| Formula | Symmetry | System | Functional | Remark | Ionization potential (IP) [eV] | experiment |
|---|---|---|---|---|---|---|
| tin monosulfide (001) surface | P4/nmm, No. 129 | film thickness 17.2 Å | optB86b-vdW | - | 4.42 | SnS (Pnma): ionisation energy 4.71 eV (single crystal, 300 K, XPS) |
| Cd$_2$HgS$_2$Te (100) surface | Imm2, No. 44 | film thickness 12.9 Å | GGA-PBEsol | - | 5.48 | - |
| ordered Rb$_{0.5}$K$_{0.5}$CdAs (11-20) surface | P-3m1, No. 164 | film thickness 6.8 Å | HISS | - | 4.35 | - |
| SrMg2O3 | Immm | (010) surface, 4.1 Å film | r2SCAN meta-GGA | - | 5.10 | - |
| ordered ZnS$_{0.25}$Se$_{0.75}$ (010) surface | Cm, No. 8 | film thickness 7.9 Å | GGA-PBEsol | - | 5.78 | - |
| Li$_2$CdSiS$_4$ (100) surface | I-4, No. 82 | film thickness 14.0 Å | HSE06 hybrid DFT | - | 6.38 | - |
| cobalt phosphoselenide (001) surface | Pbca, No. 61 | film thickness 11.1 Å | GGA-PBEsol | - | 4.86 | - |
| ordered Hf$_{0.5}$Zr$_{0.5}$S$_{1.75}$Se$_{0.25}$ | Cm, No. 8 | atomically thin sheet, 1 monolayer | HSE12 | doubtful: the k-mesh, or the interpolation on it, may be too coarse | 7.02 | - |